First-principles data

With r²SCAN-L, we obtain for BaSr3Sn2O8 (Amm2) (remark: doubtful: it includes the strain energy of another functional's geometry) a formation energy referenced to the I4/mmm phases of Ba<sub>2</sub>SnO<sub>4</sub> and Sr<sub>2</sub>SnO<sub>4</sub> of 8.207 meV atom⁻¹.
Calculations on Co<sub>5</sub>RuGe<sub>2</sub>Si (Amm2, orthorhombic) with DFT-PBEsol yield a magnetization M of 0.56 μB/atom.